Relaxed structures from a DFT study of the aqueous half-reaction [TeOF2(OH)3]⁻ + 2 H⁺ + 2 e⁻ ⇌ [TeF2(OH)3]⁻ + H2O

They can include metastable forms and fragments. Learned potentials proposed many of the starting structures.

A dissolved species (2 F, 1 H, 2 O and 1 Te atoms, charge -1, singlet), relaxed in B3LYP-D4 in a continuum of water:
6
pbc="F F F"
Te -0.441 0.011 -0.692
F 1.202 1.287 -0.981
F -1.73 -1.484 -0.049
O -1.33 1.288 0.291
O 0.732 -0.803 0.706
H 1.566 -0.299 0.725

A dissolved species (2 F, 3 H, 3 O and 1 Te atoms, charge -1, singlet), relaxed in B3LYP-D4 in a continuum of water:
9
pbc="F F F"
Te -0.663 0.266 0.503
F -1.728 0.952 -1.229
F -0.128 2.305 0.874
O 0.808 -0.305 1.796
O -0.95 -1.667 -0.138
O 0.824 0.374 -0.807
H -0.203 -1.976 -0.678
H 0.437 0.665 -1.652
H 1.604 -0.615 1.331

A dissolved species (2 F, 3 H, 3 O and 1 Te atoms, charge -1, singlet), relaxed in B3LYP-D4 in a continuum of water:
9
pbc="F F F"
Te 0.261 -0.537 0.332
F -1.228 -1.853 1.118
F 0.435 0.502 2.229
O 1.301 0.975 -0.614
O -1.251 0.73 0.21
O -0.395 -1.205 -1.479
H -1.249 1.253 1.032
H 2.24 0.721 -0.654
H -0.114 -0.585 -2.174

A dissolved species with 12 outer waters (2 F, 25 H, 14 O and 1 Te atoms, charge -1, singlet), relaxed in B3LYP-D4 in a continuum of water:
42
pbc="F F F"
Te -2.081 0.718 -0.894
F -1.745 2.264 0.515
F -2.411 -0.943 -2.144
O -0.296 0.227 -0.72
O -2.854 -0.352 0.574
H -2.181 -0.779 1.181
O 1.012 -0.139 1.59
H 1.326 0.712 1.979
H 0.543 0.097 0.747
O 0.625 3.612 0.478
H 1.057 3.197 -0.3
H -0.256 3.179 0.504
O -1.145 -1.547 2.277
H -1.438 -1.479 3.199
H -0.322 -0.99 2.203
O -1.03 2.284 -3.012
H -1.39 3.178 -2.908
H -0.094 2.345 -2.705
O 1.879 2.307 2.52
H 1.474 2.587 3.355
H 1.433 2.852 1.82
O 3.25 0.23 -2.721
H 2.655 -0.493 -2.394
H 4.058 0.147 -2.193
O 1.395 2.064 -1.721
H 0.829 1.36 -1.305
H 2.153 1.564 -2.099
O 1.412 -1.594 -1.79
H 1.766 -1.986 -0.953
H 0.738 -0.944 -1.468
O 2.207 -2.491 0.704
H 1.459 -3.095 0.917
H 1.929 -1.636 1.103
O -0.122 -3.929 1.293
H -0.56 -3.149 1.708
H -0.042 -4.58 2.006
O -0.816 -3.137 -2.581
H -1.449 -2.404 -2.433
H 0.045 -2.727 -2.349
O -4.719 1.061 2.072
H -4.044 0.568 1.551
H -4.248 1.843 2.395

A dissolved species with 12 outer waters (2 F, 27 H, 15 O and 1 Te atoms, charge -1, singlet), relaxed in B3LYP-D4 in a continuum of water:
45
pbc="F F F"
Te -1.68 -0.143 0.324
F -3.349 0.42 -1.008
F -0.567 1.812 -0.068
O -0.041 -0.818 1.334
O -2.502 -1.965 0.392
O -0.802 -0.629 -1.35
H -1.855 -2.701 0.206
H -0.804 0.084 -2.07
H 0.82 -0.804 0.825
O 1.967 1.713 -0.838
H 1.011 1.74 -0.581
H 2.405 2.315 -0.191
O 0.357 2.962 2.194
H -0.041 2.597 1.37
H 0.398 2.18 2.793
O 0.982 -2.625 -1.616
H 1.113 -2.872 -2.544
H 0.306 -1.901 -1.619
O 2.351 -0.852 0.072
H 2.307 0.047 -0.336
H 2.099 -1.479 -0.637
O -0.773 1.025 -3.384
H 0.051 1.568 -3.432
H -1.515 1.655 -3.224
O 1.609 2.44 -3.424
H 1.862 2.208 -2.494
H 2.263 1.995 -3.984
O -0.016 -3.19 2.627
H 0.03 -2.291 2.207
H 0.814 -3.3 3.114
O 0.379 0.585 3.64
H 1.26 0.342 3.964
H 0.247 0.039 2.824
O -2.993 2.475 -2.629
H -3.216 1.728 -2.017
H -3.711 2.496 -3.278
O -0.747 -4.044 0.068
H -0.073 -3.672 -0.543
H -0.367 -3.925 0.966
O -2.785 -2.696 3.103
H -2.822 -2.397 2.168
H -1.846 -2.948 3.199
O 2.885 3.315 1.226
H 1.986 3.258 1.644
H 3.005 4.252 1.011
